First-principles data

r2SCAN run on threefold-coordinated Ga atom with one dangling bond and three As neighbours, near the interface between HfO2 and GaAs(110), 1.0 Å into the GaAs from interface 2, the lower (110) face of GaAs against HfO2, total charge 0, reaction: Ga• + NH3 → Ga-NH2 + H (remark: one path at one site in one model; the released atom ends up bonded, not free; not checked against measurements) finished: ΔETS vs. DB⁰ + NH3(g) = 0.97 eV, final-state energy relative to the isolated neutral dangling bond and gas-phase NH3 = 0.03 eV
r2SCAN run on a Si dangling bond (backed by three O) near the interface of SiO2 on Si(110), 4.3 Å into the amorphous SiO2 from interface 2, total charge 0, reaction: Si• + NH3 → Si-NH2 + H (remark: one path at one site in one model; the bonds that change differ from those named; not checked against measurements) finished: ΔETS vs. DB⁰ + NH3(g) = 0.10 eV, final-state energy relative to the isolated neutral dangling bond and gas-phase NH3 = -0.16 eV